Calculated properties

Compound	Symmetry	Theory	Result
C₇H₇BrN₂O	P2₁, monoclinic	r²SCAN+rVV10	H–N nearest-neighbor distance 1.01 Å; C–H nearest-neighbor distance 1.08 Å; C–O nearest-neighbor distance 1.25 Å; shortest C–C distance 1.39 Å; C–Br nearest-neighbor distance 1.90 Å
Cs2NiP2	Cmcm	r²SCAN+rVV10 shifted to the HSE06 gap	theoretical absorption threshold measured from the band-gap energy 0.44 eV; lowest photon energy with direct absorption coefficient α_dir ≥ 10 μm⁻¹ 2.39 eV; α at 589 nm (direct transitions only) 1.6 per μm; theoretical maximum power conversion efficiency of a 0.5 μm thick solar cell from direct absorption 16.1 %